DFT results

We ran r2SCAN meta-GGA on TaNb2Ir (P4_2/mmc) and found that its Re(ε) at 633 nm is -2.0 and its ε″(633 nm) is 38.
We ran r2SCAN meta-GGA on Zr2AlSe (Cmcm) and found that its Re(ε) at 633 nm is 3.2 and its ε″(633 nm) is 17.
We ran r2SCAN meta-GGA on RhAgZn2 (P4/mmm) and found that its Re(ε) at 633 nm is 2.4 and its ε″(633 nm) is 13.
We ran r2SCAN meta-GGA on Ca6Au5Bi (Cmmm) and found that its Re(ε) at 633 nm is -9.0 and its ε″(633 nm) is 12.
When Pd6Cu5S (Immm) is calculated with r2SCAN meta-GGA, the Re(ε) at 633 nm is -5.5 and the ε″(633 nm) is 20.
When Ti2MoGe2 (P4/mbm) is calculated with r2SCAN meta-GGA, the Re(ε) at 633 nm is 5.3 and the ε″(633 nm) is 19.
We ran r2SCAN meta-GGA on Zr2SnC MAX phase and found that its Re(ε) at 633 nm is 4.4 and its ε″(633 nm) is 16.
When MgRhPt6 (P4/mmm) is calculated with r2SCAN meta-GGA, the Re(ε) at 633 nm is -19 and the ε″(633 nm) is 27.
We ran r2SCAN meta-GGA on Y2Pd2Cu (C2/m) and found that its Re(ε) at 633 nm is -2.5 and its ε″(633 nm) is 14.
When Sc6RhZn5 (Cmmm) is calculated with r2SCAN meta-GGA, the Re(ε) at 633 nm is -0.22 and the ε″(633 nm) is 14.
When MnFe (P4/mmm) is calculated with r2SCAN meta-GGA, the Re(ε) at 633 nm is 7.0 and the ε″(633 nm) is 30.
When MgPtAu (Cmcm) is calculated with r2SCAN meta-GGA, the Re(ε) at 633 nm is -9.0 and the ε″(633 nm) is 20.
When CaPdCd2 (Pnma) is calculated with r2SCAN meta-GGA, the Re(ε) at 633 nm is -10 and the ε″(633 nm) is 12.
We ran r2SCAN meta-GGA on Pt6Cu2B (Fm-3m) and found that its Re(ε) at 633 nm is -14 and its ε″(633 nm) is 19.
We ran r2SCAN+rVV10 on Ba3AlO (Pm-3m) and found that its Re(ε) at 633 nm is 0.95 and its ε″(633 nm) is 9.2.
We ran r2SCAN meta-GGA on ScZrNi2Al4 (Amm2) and found that its Re(ε) at 633 nm is 0.13 and its ε″(633 nm) is 21.